PET-MAD-S 1.6 (machine-learned potential) predicts that Sn6SSeTe4 in Cm has a Voigt–Reuss–Hill shear modulus of 16.46 GPa, an E$_{Hill}$ of 41.59 GPa, a Poisson's ratio from the Hill-averaged bulk and shear moduli of 0.264, a v$_{L}$ (polycrystal) of 2.935 km/s, a polycrystalline shear wave velocity of 1.663 km/s and a θ$_{D}$^el of 175.2 K. r2SCAN predicts that trigonal francium rubidium sodium antimonide (FrRbNaSb) in P-3m1 has a Voigt–Reuss–Hill shear modulus of 7.04 GPa, an E$_{Hill}$ of 17.51 GPa, an elastic modulus C$_{11}$ of 25.30 GPa, an elastic modulus C$_{12}$ of 8.41 GPa and an elastic modulus C$_{13}$ of 7.57 GPa. r2SCAN predicts that tetragonal cesium cadmium fluoride (Cs$_{2}$CdF$_{4}$) in I4/mmm (on the lattice of Cs2MnF4) has a Voigt–Reuss–Hill shear modulus of 15.94 GPa, an E$_{Hill}$ of 43.86 GPa, an elastic modulus C$_{11}$ of 112.9 GPa, an elastic modulus C$_{12}$ of 39.33 GPa, an elastic modulus C$_{13}$ of 34.93 GPa and an elastic modulus C$_{33}$ of 88.89 GPa. MACE-MPA-0 (machine-learned potential) gives tetragonal yttrium nickel oxide (YNiO$_{2}$) in P4/mmm (on the lattice of LaNiO2) a Voigt–Reuss–Hill shear modulus of 48.14 GPa, an E$_{Hill}$ of 109.6 GPa, an elastic modulus C$_{11}$ of 136.1 GPa, an elastic modulus C$_{12}$ of 65.14 GPa, an elastic modulus C$_{13}$ of -12.45 GPa and an elastic modulus C$_{33}$ of 120.0 GPa. PET-OMAD-S (machine-learned potential) predicts that tetragonal intermetallic Ca$_{2}$Ir$_{4}$ZnGa$_{3}$ in P-4m2 has a Voigt–Reuss–Hill shear modulus of 32.91 GPa, an E$_{Hill}$ of 90.91 GPa, an elastic modulus C$_{11}$ of 163.7 GPa, an elastic modulus C$_{12}$ of 85.13 GPa, an elastic modulus C$_{13}$ of 123.0 GPa and an elastic modulus C$_{33}$ of 186.9 GPa. MACE-MPA-0 (machine-learned potential) predicts that tetragonal tantalum iridium germanide (Ta$_{2}$IrGe$_{2}$) in P4/mbm has a Voigt–Reuss–Hill shear modulus of 88.03 GPa, an E$_{Hill}$ of 228.4 GPa, an elastic modulus C$_{11}$ of 299.0 GPa, an elastic modulus C$_{12}$ of 152.6 GPa, an elastic modulus C$_{13}$ of 140.3 GPa and an elastic modulus C$_{33}$ of 240.3 GPa. MACE-MPA-0 (machine-learned potential) gives rhombohedral intermetallic Ta$_{3}$Mo$_{5}$ in R32 a Voigt–Reuss–Hill shear modulus of 49.97 GPa, an E$_{Hill}$ of 137.6 GPa, an elastic modulus C$_{11}$ of 241.9 GPa, an elastic modulus C$_{12}$ of 131.2 GPa, an elastic modulus C$_{13}$ of 174.5 GPa and an elastic modulus C$_{33}$ of 234.0 GPa. PET-MAD-S 1.6 (machine-learned potential) predicts that Fr4ZnP2 in R-3m (on the lattice of Fr4CdP2) has a Voigt–Reuss–Hill shear modulus of 4.23 GPa, an E$_{Hill}$ of 11.65 GPa, an elastic modulus C$_{11}$ of 22.41 GPa, an elastic modulus C$_{12}$ of 12.40 GPa, an elastic modulus C$_{13}$ of 10.68 GPa and an elastic modulus C$_{33}$ of 29.49 GPa. MACE-MPA-0 (machine-learned potential) predicts that SrLi2Pd in Cmcm has a Voigt–Reuss–Hill shear modulus of 14.67 GPa, an E$_{Hill}$ of 37.05 GPa, a Poisson's ratio from the Hill-averaged bulk and shear moduli of 0.262, a v$_{L}$ (polycrystal) of 3.571 km/s, a polycrystalline shear wave velocity of 2.027 km/s and a θ$_{D}$^el of 232.1 K. PET-OMAD-S (machine-learned potential) predicts that monoclinic magnesium tungsten selenide (MgWSe$_{4}$) in P2/c has a Voigt–Reuss–Hill shear modulus of 18.06 GPa, an E$_{Hill}$ of 48.81 GPa, a Poisson's ratio from the Hill-averaged bulk and shear moduli of 0.351, a v$_{L}$ (polycrystal) of 3.545 km/s, a polycrystalline shear wave velocity of 1.696 km/s and a θ$_{D}$^el of 199.4 K. PET-OMAD-S (machine-learned potential) predicts that tetragonal intermetallic PdCuSn$_{4}$ in P4/mmm (on the lattice of PdAgSn4) has a Voigt–Reuss–Hill shear modulus of 13.79 GPa, an E$_{Hill}$ of 38.22 GPa, an elastic modulus C$_{11}$ of 74.55 GPa, an elastic modulus C$_{12}$ of 55.94 GPa, an elastic modulus C$_{13}$ of 40.62 GPa and an elastic modulus C$_{33}$ of 79.32 GPa. PET-MAD-S 1.6 (machine-learned potential) gives tetragonal Cs$_{2}$SnCl$_{5}$Br in I4mm (on the lattice of Cs2GeCl5Br) a Voigt–Reuss–Hill shear modulus of 7.30 GPa, an E$_{Hill}$ of 18.78 GPa, an elastic modulus C$_{11}$ of 25.21 GPa, an elastic modulus C$_{12}$ of 5.97 GPa, an elastic modulus C$_{13}$ of 12.26 GPa and an elastic modulus C$_{33}$ of 20.62 GPa. SevenNet-l3i5 (machine-learned potential) predicts that tetragonal NbAlW$_{2}$Ru$_{4}$Co$_{8}$ in I4mm has a Voigt–Reuss–Hill shear modulus of 60.52 GPa, an E$_{Hill}$ of 167.2 GPa, an elastic modulus C$_{11}$ of 323.1 GPa, an elastic modulus C$_{12}$ of 133.7 GPa, an elastic modulus C$_{13}$ of 240.6 GPa and an elastic modulus C$_{33}$ of 323.2 GPa. PBEsol gives rhombohedral Mg$_{2}$Cd$_{3}$S$_{3}$Te$_{2}$ in R3m a Voigt–Reuss–Hill shear modulus of 15.20 GPa, an E$_{Hill}$ of 41.28 GPa, an elastic modulus C$_{11}$ of 74.17 GPa, an elastic modulus C$_{12}$ of 37.05 GPa and an elastic modulus C$_{13}$ of 33.39 GPa. PET-OMat-S+D3(BJ) (machine-learned potential) predicts that orthorhombic ordered BeS$_{0.2}$Te$_{0.8}$ in Imm2 has a Voigt–Reuss–Hill shear modulus of 44.57 GPa, an E$_{Hill}$ of 109.2 GPa, a Poisson's ratio from the Hill-averaged bulk and shear moduli of 0.225, a v$_{L}$ (polycrystal) of 5.072 km/s, a polycrystalline shear wave velocity of 3.022 km/s and a θ$_{D}$^el of 367.0 K. MACE-MPA-0 (machine-learned potential) predicts that ScMn3Pt12 in P4/mmm has a Voigt–Reuss–Hill shear modulus of 87.58 GPa, an E$_{Hill}$ of 232.4 GPa, an elastic modulus C$_{11}$ of 304.4 GPa, an elastic modulus C$_{12}$ of 180.1 GPa, an elastic modulus C$_{13}$ of 182.3 GPa and an elastic modulus C$_{33}$ of 312.1 GPa.